With PBEsol, we obtain for AlN (P6₃mc) (wurtzite structure, in shear on (0001) along [1-100], other stresses relaxed) (remark: the same calculation in r2SCAN missed its lab check) a theoretical strength in shear τth (first local maximum of the Cauchy stress) of 18.9 GPa.

With RPBE, we obtain for Ta (Im3̄m) (under a constant hydrostatic pressure of 4 GPa, in shear on (112) along [-1-11], other stresses relaxed, stress and strain counted from the hydrostatic state) (remark: not checked against measurements; in r2SCAN an instability sets in before the peak) a theoretical strength in shear τth (first local maximum of the Cauchy stress) of 6.42 GPa and a shear strain (engineering) at peak stress of 19.3 %.

Calculations on C (Fd3̄m) (in shear on (001) along [100], other stresses relaxed) with PBEsol (remark: the same calculation in r2SCAN missed its lab check; in r2SCAN an instability sets in before the peak) yield a theoretical strength in shear τth (first local maximum of the Cauchy stress) of 136.7 GPa.

Calculations on BAs (F4̄3m) (in shear on (111) along [-1-12], other stresses relaxed) with PBEsol (remark: the same calculation in r2SCAN missed its lab check) yield a theoretical strength in shear τth (first local maximum of the Cauchy stress) of 27.7 GPa.

With HSE06 on r2SCAN geometries, we obtain for LiTaO₃ (R3c) (LiNbO3-type structure, in shear on (01-12) along [0-111], other stresses relaxed) (remark: the same calculation in r2SCAN missed its lab check) a theoretical strength in shear τth (estimated at the strain of the r²SCAN stress peak) of 13.1 GPa.

Calculations on SiC (F4̄3m) (in shear on (111) along [11-2], other stresses relaxed) with RPBE (remark: the same calculation in r2SCAN missed its lab check; another distortion may set in much earlier) yield a theoretical strength in shear τth (first local maximum of the Cauchy stress) of 27.9 GPa.

With PBEsol, we obtain for RuAl (Pm3̄m) (in shear on (123) along [-1-11], other stresses relaxed) (remark: the same calculation in r2SCAN missed its lab check; in r2SCAN an instability sets in before the peak) a theoretical strength in shear τth (first local maximum of the Cauchy stress) of 16.4 GPa.

With HSE06 on r2SCAN geometries, we obtain for GaAs (F4̄3m) (in shear on (001) along [110], other stresses relaxed) (remark: the same calculation in r2SCAN missed its lab check) a theoretical strength in shear τth (estimated at the strain of the r²SCAN stress peak) of 11.7 GPa.